Ag5AuY6 (P2/m)
functional: BEEF-vdW
density of states within about 0.4 eV of the Fermi level: 0.857 states/eV per atom

HfMg14Ca (P4/mmm), neutral Mg monovacancy (site 2 of 5), 32-atom cell
functional: mTASK
density of states within about 0.4 eV of the Fermi level: 0.470 states/eV per atom

Ta2CN (P-6m2)
functional: MS-B86bl
density of states within about 0.4 eV of the Fermi level: 0.495 states/eV per atom

Co3MoSi4 (R3), Ga substituting for Si (next to 6 Co, 1 Mo and 6 Si), 1 in 16
functional: PBEsol
density of states within about 0.4 eV of the Fermi level: 0.766 states/eV per atom

Zr6C3O2 (C2/m)
functional: BEEF-vdW
density of states within about 0.4 eV of the Fermi level: 0.312 states/eV per atom

RuPdGaAl (F-43m), Ni substituting for Al, 25% Ni
functional: PBEsol
density of states within about 0.4 eV of the Fermi level: 0.577 states/eV per atom

AlAg7 (Fm-3m)
functional: HISS
remark: doubtful
density of states within about 0.4 eV of the Fermi level: 0.186 states/eV per atom

Al5RuTaTi (P4/mmm)
functional: PBEsol
density of states within about 0.4 eV of the Fermi level: 0.637 states/eV per atom

TiNb2Ba3O9 (P-3m1)
functional: LDA
density of states within about 0.4 eV of the Fermi level: 0.242 states/eV per atom

Pt2V5Ti (P-4m2)
functional: r²SCAN+rVV10
density of states within about 0.4 eV of the Fermi level: 1.020 states/eV per atom
energy of mixing from Ti3Pt and V3Pt in the Pm-3n structure: -9.727 meV/atom

Sn6InCu3Au2 (P-3m1), neutral Cu monovacancy (next to 2 Au and 6 Sn), 36-atom cell
functional: HSE06
density of states within about 0.4 eV of the Fermi level: 0.340 states/eV per atom

Co2ZrSi2 (I4/mmm)
functional: vdW-DF2
density of states within about 0.4 eV of the Fermi level: 0.576 states/eV per atom